Computed values

formula, symmetry, system, theory, remark, result
half-Heusler TiCoSb, -, electron transport, HSE06 + spin-orbit coupling, -, Seebeck coefficient S at T = 300 K and doping concentration 1e+18 cm⁻³ -643 μV/K; Seebeck coefficient S at T = 300 K and doping concentration 1e+19 cm⁻³ -445 μV/K; Seebeck coefficient S at T = 300 K and doping concentration 1e+20 cm⁻³ -250 μV/K; Seebeck coefficient S at T = 300 K and doping concentration 1e+21 cm⁻³ -89 μV/K
Zn4P6N12Te, I-43m, electron transport, HSE06 + spin-orbit coupling, -, Seebeck coefficient S at T = 300 K and doping concentration 1e+18 cm⁻³ -576 μV/K; Seebeck coefficient S at T = 300 K and doping concentration 1e+19 cm⁻³ -379 μV/K; Seebeck coefficient S at T = 300 K and doping concentration 1e+20 cm⁻³ -194 μV/K; Seebeck coefficient S at T = 300 K and doping concentration 1e+21 cm⁻³ -57 μV/K
hafnium zirconium platinum antimonide HfZr2Pt4Sb4, I-42m, hole transport, r2SCAN + spin-orbit coupling, "The undoped crystal's own electrons and holes change the coefficient by 10 μV/K or more up to 10¹⁸ per cm³ at 900 K, and the second set's often at heavier doping and lower temperature too. Those values hang on the gap, and on giving electrons and holes the same relaxation time. HSE06 gives these bands a gap of 1.15 eV", Seebeck coefficient S at T = 300 K and doping concentration 1e+18 cm⁻³ 520 μV/K; Seebeck coefficient S at T = 300 K and doping concentration 1e+19 cm⁻³ 328 μV/K; Seebeck coefficient S at T = 300 K and doping concentration 1e+20 cm⁻³ 169 μV/K; Seebeck coefficient S at T = 300 K and doping concentration 1e+21 cm⁻³ 60 μV/K
TeO2, Ima2, electron transport, r2SCAN + spin-orbit coupling, -, Seebeck coefficient S at T = 300 K and doping concentration 1e+18 cm⁻³ -582 μV/K; Seebeck coefficient S at T = 300 K and doping concentration 1e+19 cm⁻³ -384 μV/K; Seebeck coefficient S at T = 300 K and doping concentration 1e+20 cm⁻³ -188 μV/K; Seebeck coefficient S at T = 300 K and doping concentration 1e+21 cm⁻³ -59 μV/K
barium calcium aluminum oxide BaCaAl4O8, Imm2, electron transport, r2SCAN + spin-orbit coupling, -, Seebeck coefficient S at T = 300 K and doping concentration 1e+18 cm⁻³ -382 μV/K; Seebeck coefficient S at T = 300 K and doping concentration 1e+19 cm⁻³ -193 μV/K; Seebeck coefficient S at T = 300 K and doping concentration 1e+20 cm⁻³ -59 μV/K
monoclinic Ga2S3, -, hole transport, r2SCAN + spin-orbit coupling, -, Seebeck coefficient S at T = 300 K and doping concentration 1e+18 cm⁻³ 617 μV/K; Seebeck coefficient S at T = 300 K and doping concentration 1e+19 cm⁻³ 419 μV/K; Seebeck coefficient S at T = 300 K and doping concentration 1e+20 cm⁻³ 227 μV/K; Seebeck coefficient S at T = 300 K and doping concentration 1e+21 cm⁻³ 77 μV/K
beryllium zinc tin arsenide BeZnSn2As4, I-42m, hole transport, HSE06 + spin-orbit coupling, -, Seebeck coefficient S at T = 300 K and doping concentration 1e+18 cm⁻³ 318 μV/K; Seebeck coefficient S at T = 300 K and doping concentration 1e+19 cm⁻³ 172 μV/K; Seebeck coefficient S at T = 300 K and doping concentration 1e+20 cm⁻³ 89 μV/K; Seebeck coefficient S at T = 300 K and doping concentration 1e+21 cm⁻³ 37 μV/K
hexagonal perovskite Ba5Ta4O15, -, hole transport, HSE06 + spin-orbit coupling, -, Seebeck coefficient S at T = 300 K and doping concentration 1e+18 cm⁻³ 598 μV/K; Seebeck coefficient S at T = 300 K and doping concentration 1e+19 cm⁻³ 401 μV/K; Seebeck coefficient S at T = 300 K and doping concentration 1e+20 cm⁻³ 218 μV/K; Seebeck coefficient S at T = 300 K and doping concentration 1e+21 cm⁻³ 100 μV/K
C3H8CaNO7P, P21, electron transport, r2SCAN + spin-orbit coupling, -, Seebeck coefficient S at T = 300 K and doping concentration 1e+18 cm⁻³ -642 μV/K; Seebeck coefficient S at T = 300 K and doping concentration 1e+19 cm⁻³ -444 μV/K; Seebeck coefficient S at T = 300 K and doping concentration 1e+20 cm⁻³ -249 μV/K; Seebeck coefficient S at T = 300 K and doping concentration 1e+21 cm⁻³ -85 μV/K
GaAlAsP, R3m, electron transport, HSE06 + spin-orbit coupling, -, Seebeck coefficient S at T = 300 K and doping concentration 1e+18 cm⁻³ -498 μV/K; Seebeck coefficient S at T = 300 K and doping concentration 1e+19 cm⁻³ -301 μV/K; Seebeck coefficient S at T = 300 K and doping concentration 1e+20 cm⁻³ -123 μV/K; Seebeck coefficient S at T = 300 K and doping concentration 1e+21 cm⁻³ -42 μV/K
gallium aluminum nitride Ga2AlN3, Imm2, electron transport, r2SCAN + spin-orbit coupling, -, Seebeck coefficient S at T = 300 K and doping concentration 1e+18 cm⁻³ -306 μV/K; Seebeck coefficient S at T = 300 K and doping concentration 1e+19 cm⁻³ -130 μV/K; Seebeck coefficient S at T = 300 K and doping concentration 1e+20 cm⁻³ -34 μV/K
calcium bismuth oxide CaBiO3, R3, hole transport, r2SCAN + spin-orbit coupling, "The holes are so heavy that they may hop rather than move in bands, which the calculation assumes", Seebeck coefficient S at T = 300 K and doping concentration 1e+18 cm⁻³ 749 μV/K; Seebeck coefficient S at T = 300 K and doping concentration 1e+19 cm⁻³ 551 μV/K; Seebeck coefficient S at T = 300 K and doping concentration 1e+20 cm⁻³ 354 μV/K; Seebeck coefficient S at T = 300 K and doping concentration 1e+21 cm⁻³ 166 μV/K
scheelite-type PrAsO4, -, electron transport, HSE06 hybrid DFT, -, Seebeck coefficient S at T = 300 K and doping concentration 1e+18 cm⁻³ -548 μV/K; Seebeck coefficient S at T = 300 K and doping concentration 1e+19 cm⁻³ -363 μV/K; Seebeck coefficient S at T = 300 K and doping concentration 1e+20 cm⁻³ -222 μV/K; Seebeck coefficient S at T = 300 K and doping concentration 1e+21 cm⁻³ -93 μV/K
AgAsTeO6, P-31c, electron transport, HSE06 + spin-orbit coupling, -, Seebeck coefficient S at T = 300 K and doping concentration 1e+18 cm⁻³ -365 μV/K; Seebeck coefficient S at T = 300 K and doping concentration 1e+19 cm⁻³ -179 μV/K; Seebeck coefficient S at T = 300 K and doping concentration 1e+20 cm⁻³ -52 μV/K
lithium cerium phosphide Li2CeP2, P-3m1, hole transport, r2SCAN + spin-orbit coupling, "The undoped crystal's own electrons and holes change the coefficient by 10 μV/K or more up to 10¹⁸ per cm³ at 600 K and up to 10¹⁹ at 900 K, and the second set's often at heavier doping and lower temperature too. Those values hang on the gap, and on giving electrons and holes the same relaxation time. r2SCAN usually makes a gap too narrow. HSE06 gives these bands a gap of 1.36 eV", Seebeck coefficient S at T = 300 K and doping concentration 1e+18 cm⁻³ 740 μV/K; Seebeck coefficient S at T = 300 K and doping concentration 1e+19 cm⁻³ 541 μV/K; Seebeck coefficient S at T = 300 K and doping concentration 1e+20 cm⁻³ 345 μV/K; Seebeck coefficient S at T = 300 K and doping concentration 1e+21 cm⁻³ 158 μV/K
molybdenum oxide MoO3, Pc, electron transport, HSE06 + spin-orbit coupling, -, Seebeck coefficient S at T = 300 K and doping concentration 1e+18 cm⁻³ -668 μV/K; Seebeck coefficient S at T = 300 K and doping concentration 1e+19 cm⁻³ -470 μV/K; Seebeck coefficient S at T = 300 K and doping concentration 1e+20 cm⁻³ -276 μV/K; Seebeck coefficient S at T = 300 K and doping concentration 1e+21 cm⁻³ -112 μV/K
Sr3Te2S, P-3m1, electron transport, r2SCAN + spin-orbit coupling, -, Seebeck coefficient S at T = 300 K and doping concentration 1e+18 cm⁻³ -489 μV/K; Seebeck coefficient S at T = 300 K and doping concentration 1e+19 cm⁻³ -294 μV/K; Seebeck coefficient S at T = 300 K and doping concentration 1e+20 cm⁻³ -120 μV/K; Seebeck coefficient S at T = 300 K and doping concentration 1e+21 cm⁻³ -30 μV/K
scandium iridium germanide ScIrGe, Pnma, electron transport, HSE06 + spin-orbit coupling, -, Seebeck coefficient S at T = 300 K and doping concentration 1e+18 cm⁻³ 17 μV/K; Seebeck coefficient S at T = 300 K and doping concentration 1e+19 cm⁻³ 14 μV/K; Seebeck coefficient S at T = 300 K and doping concentration 1e+20 cm⁻³ -8 μV/K; Seebeck coefficient S at T = 300 K and doping concentration 1e+21 cm⁻³ -54 μV/K
clinopyroxene ZnSiO3, C2/c, holes, r2SCAN + spin-orbit coupling, -, Seebeck coefficient S at T = 300 K and doping concentration 1e+18 cm⁻³ 697 μV/K; Seebeck coefficient S at T = 300 K and doping concentration 1e+19 cm⁻³ 499 μV/K; Seebeck coefficient S at T = 300 K and doping concentration 1e+20 cm⁻³ 308 μV/K; Seebeck coefficient S at T = 300 K and doping concentration 1e+21 cm⁻³ 151 μV/K
yttrium tungsten nitride YWN3, Ama2, electron transport, HSE06 + spin-orbit coupling, -, Seebeck coefficient S at T = 300 K and doping concentration 1e+18 cm⁻³ -540 μV/K; Seebeck coefficient S at T = 300 K and doping concentration 1e+19 cm⁻³ -343 μV/K; Seebeck coefficient S at T = 300 K and doping concentration 1e+20 cm⁻³ -155 μV/K; Seebeck coefficient S at T = 300 K and doping concentration 1e+21 cm⁻³ -25 μV/K
Sr2Bi2O2S3, C2/m, hole transport, HSE06 + spin-orbit coupling, -, Seebeck coefficient S at T = 300 K and doping concentration 1e+18 cm⁻³ 436 μV/K; Seebeck coefficient S at T = 300 K and doping concentration 1e+19 cm⁻³ 243 μV/K; Seebeck coefficient S at T = 300 K and doping concentration 1e+20 cm⁻³ 97 μV/K; Seebeck coefficient S at T = 300 K and doping concentration 1e+21 cm⁻³ 38 μV/K
La2SiO5, C2/c, electrons, r2SCAN + spin-orbit coupling, -, Seebeck coefficient S at T = 300 K and doping concentration 1e+18 cm⁻³ -495 μV/K; Seebeck coefficient S at T = 300 K and doping concentration 1e+19 cm⁻³ -300 μV/K; Seebeck coefficient S at T = 300 K and doping concentration 1e+20 cm⁻³ -135 μV/K; Seebeck coefficient S at T = 300 K and doping concentration 1e+21 cm⁻³ -65 μV/K
magnesium aluminum selenide MgAl2Se4, R-3m, hole transport, HSE06 + spin-orbit coupling, -, Seebeck coefficient S at T = 300 K and doping concentration 1e+18 cm⁻³ 496 μV/K; Seebeck coefficient S at T = 300 K and doping concentration 1e+19 cm⁻³ 299 μV/K; Seebeck coefficient S at T = 300 K and doping concentration 1e+20 cm⁻³ 115 μV/K; Seebeck coefficient S at T = 300 K and doping concentration 1e+21 cm⁻³ 55 μV/K
zinc titanium nitride ZnTiN2, Pna21, hole transport, r2SCAN + spin-orbit coupling, -, Seebeck coefficient S at T = 300 K and doping concentration 1e+18 cm⁻³ 698 μV/K; Seebeck coefficient S at T = 300 K and doping concentration 1e+19 cm⁻³ 499 μV/K; Seebeck coefficient S at T = 300 K and doping concentration 1e+20 cm⁻³ 303 μV/K; Seebeck coefficient S at T = 300 K and doping concentration 1e+21 cm⁻³ 120 μV/K